{"formula": "Al4P3As", "sg": "R3m", "case": "Se substituting for As, 1 in 4", "xc": "PBE", "remark": "doubtful", "cell spin magnetic moment [μ_B]": 0.334, "highest spin magnetic moment among all atomic sites [μ_B]": 0.005}
{"formula": "NaLiClBr", "sg": "R3m", "case": "neutral bromine vacancy (V_Br), 28-site supercell", "xc": "PBE", "cell spin magnetic moment [μ_B]": 1, "highest spin magnetic moment among all atomic sites [μ_B]": 0.022}